Calculated properties

tetragonal Sc6CoIr3Sn2 (I4mm)
functional: r2SCAN meta-GGA
remark: doubtful: the reference from which the result counts may be unsound
energy of mixing from Sc3Ir2Sn and Sc3Co2Sn in the P4/mmm structure: -0.672 meV/atom